Within PBEsol, a neutral Pd vacancy (site 2 of 2) in PdNiGe [Pmn21] (24-atom cell, from the pure elements) is found to have an E_f of 0.94 eV.
Within PBE+D3(BJ), a neutral vacant sulfur site (site 2 of 3) in ordered MoS1.5Se0.5 [#156] (pure-element reservoirs, 24-atom supercell) is found to have an E_f of 3.42 eV.
Within optB88-vdW, a neutral vacant molybdenum site in NbMoS2Se2 [#187] (pure-element reservoirs, 24-atom supercell) (remark: doubtful: it includes the strain energy of another functional's geometry) is found to have an E_f of 4.73 eV.
Within PBEsol, a neutral Cu vacancy in Cu2GaAlO4 [P-3m1] (under -1.2% of biaxial strain in the (0001) plane, 32-atom cell, from the pure elements) is found to have an E_f of 1.23 eV.
Within rVV10, a neutral Cu-on-Ag antisite in AgCuI2 [P3m1] (36-atom cell, from the pure elements) (remark: doubtful: it includes the strain energy of another functional's geometry) is found to have an E_f of -0.18 eV.
Within PBE+D3(BJ), a neutral vacant selenium site in ordered MoSSe0.5Te0.5 [#156] (pure-element reservoirs, 24-atom supercell) is found to have an E_f of 2.96 eV.
A neutral B vacancy in LaRu2Al2B [P4/mmm] (24-atom cell, from the pure elements) was studied in PBE, where its E_f equals 1.76 eV.
Within PBE, a neutral vacant vanadium site in CsVBr3 [#194] (pure-element reservoirs, 30-atom supercell) (remark: not the ground state; doubtful: it includes the strain energy of another functional's geometry) is found to have an E_f of -0.15 eV.
Within MACE-MPA-0+D3(BJ) (machine-learned potential), a neutral germanium antisite on the selenium site (site 2 of 3) in La3CuGeSe7 [#173] (pure-element reservoirs, 24-atom supercell) is found to have an E_f of 3.20 eV.
A neutral vacant arsenic site (site 2 of 4) in In6AlAs7 [#119] (pure-element reservoirs, 28-atom supercell) was studied in PBE (remark: doubtful: it includes the strain energy of another functional's geometry), where its E_f equals 1.69 eV.
A neutral germanium interstitial in Si2CGe [#25] (pure-element reservoirs, 32-atom supercell) was studied in LDA (remark: doubtful: it includes the strain energy of another functional's geometry), where its E_f equals 0.82 eV.
A neutral C vacancy (site 2 of 2) in CSi3 [P3m1] (under -0.5% of biaxial strain in the (0001) plane, 32-atom cell, Si-rich) was studied in MACE-MPA-0 (machine-learned potential) (remark: doubtful: a label or description may not fit the structure that was computed), where its E_f equals 0.62 eV.
Within MACE-MPA-0 (machine-learned potential), a neutral vacant bismuth site (next to 3 Mg and 1 Sn) in MgSnBi2 [#160] (pure-element reservoirs, 28-atom supercell) (remark: doubtful: it relaxed to a cell whose proportions differ from the given one's by over 8%) is found to have an E_f of 0.25 eV.
Neutral copper in an interstitial position in ordered Ge0.4Si0.6 [#2] (30-atom cell, Ge-rich growth conditions) was studied in AM05 (remark: doubtful: it includes the strain energy of another functional's geometry), where its E_f equals 1.75 eV.
A neutral copper antisite on the aluminum site (next to 11 Al and 1 Cu) in CuAl7 [#65] (32-atom cell, Cu-rich growth conditions) was studied in PBE, where its E_f equals -0.26 eV.
Within r2SCAN, a neutral Si vacancy in B20 NiSi [P213] (32-atom cell, Si-rich) is found to have an E_f of -0.86 eV.
A neutral vacant arsenic site (next to 2 Ga and 2 In) in InGa2As3 [#8] (pure-element reservoirs, 30-atom supercell) was studied in PET-OMat-S (machine-learned potential), where its E_f equals 2.04 eV.
Within PBEsol, a neutral vacant gold site in Cs4Au6S5 [#157] (pure-element reservoirs, 30-atom supercell) is found to have an E_f of 1.18 eV.
A neutral bismuth antisite on the selenium site in a sheet of BiSbSeTe2 (pure-element reservoirs, 20-atom supercell) was studied in r2SCAN (remark: doubtful: it includes the strain energy of another functional's geometry), where its E_f equals 1.96 eV.
Within PBEsol, the neutral vacancy in β-Co (pure-element reservoirs, 27-atom supercell) is found to have an E_f of 2.01 eV. Experimentally, Co (fcc, Fm-3m) has a vacancy formation energy of 1.25 eV (polycrystal, 833 to 1333 K, inferred from quenched-in internal friction, attribution to single vacancies uncertain, quenching).
Neutral oxygen in an interstitial position in fluorite-type PtAl2 [#225] (24-atom cell, Pt-rich growth conditions) was studied in MACE-MPA-0 (machine-learned potential), where its E_f equals -1.48 eV.
A neutral chlorine antisite on the germanium site in Zr2Ge2PCl [#99] (pure-element reservoirs, 24-atom supercell) was studied in PBE, where its E_f equals 1.14 eV.
Within rev-vdW-DF2, a neutral vacant niobium site (site 1 of 3) in ordered Ta0.25Nb0.75SSe [#156] (pure-element reservoirs, 36-atom supercell) (remark: doubtful: it includes the strain energy of another functional's geometry) is found to have an E_f of 5.48 eV.
A neutral vacant germanium site in W2MoGe2Si4 [#42] (pure-element reservoirs, 27-atom supercell) was studied in SevenNet-l3i5 (machine-learned potential), where its E_f equals 0.38 eV.
A neutral As vacancy (site 3 of 4) in Ge3As4 [P31c] (28-atom cell, Ge-rich) was studied in MS2 (remark: doubtful: it includes the strain energy of another functional's geometry), where its E_f equals 1.22 eV.
Neutral hydrogen in an interstitial position in B1 MgO (32-atom cell, Mg-rich growth conditions) was studied in r2SCAN (remark: doubtful: it includes the strain energy of another functional's geometry), where its E_f equals 3.82 eV.
Within PBE, a neutral Nb vacancy (site 1 of 2) in TiNb2Mo2N5 [P3m1] (40-atom cell, from the pure elements) is found to have an E_f of 2.62 eV.
A neutral vacant cadmium site (next to 4 Te) in ordered CdS0.25Se0.25Te0.5 [#156] (pure-element reservoirs, 32-atom supercell) was studied in PBE, where its E_f equals 2.12 eV.
Within RPBE, a neutral Rh vacancy (next to 4 Hf, 1 In, 3 Li and 6 Rh) in LiHf2Rh4In [R-3m] (32-atom cell, from the pure elements) (remark: doubtful: it includes the strain energy of another functional's geometry) is found to have an E_f of 2.22 eV.
A neutral vacant tellurium site in ordered ZrS1.5Te0.5 [#156] (pure-element reservoirs, 24-atom supercell) was studied in PET-OMat-S (machine-learned potential) (remark: doubtful: it includes the strain energy of another functional's geometry), where its E_f equals 1.01 eV.
A neutral O interstitial in Hg2SSe [P3m1] (under -0.75% of biaxial strain in the (0001) plane, 36-atom cell, from the pure elements) was studied in PBE, where its E_f equals -0.13 eV.
Within r2SCAN+D3(BJ), a neutral S vacancy (site 1 of 5) in W2MoS5Te [Cm] (27-atom cell, from the pure elements) is found to have an E_f of 3.24 eV.